DFT results

| crystal | case | method | remark | peak total electron-impact ionisation cross-section [Å²] | electron energy at the ionization cross section maximum [eV] |
|---|---|---|---|---|---|
| gaseous SnCl3I | name: trichloroiodotin | binary-encounter-Bethe (BEB) theory on Hartree-Fock orbitals with an ωB97M-V threshold | not checked against measurements | 17.0 | 64 |
| gaseous Ga(SMe)3 | name: tris(methanethiolato)gallium | binary-encounter-Bethe (BEB) theory on Hartree-Fock orbitals with an ωB97M-V threshold | not checked against measurements | 22.5 | 67 |
| gaseous IrCp(CO)(NCMe) | name: (acetonitrile)(carbonyl)(cyclopentadienyl)iridium | binary-encounter-Bethe (BEB) theory on Hartree-Fock orbitals with an ωB97M-V threshold | not checked against measurements; Hartree-Fock's electronic state may differ from DFT's | 26.5 | 76 |
| gaseous ZrH3(SH) | name: trihydrido(sulfanyl)zirconium | binary-encounter-Bethe (BEB) theory on Hartree-Fock orbitals with an ωB97M-V threshold | not checked against measurements; Hartree-Fock's electronic state may differ from DFT's | 9.73 | 62 |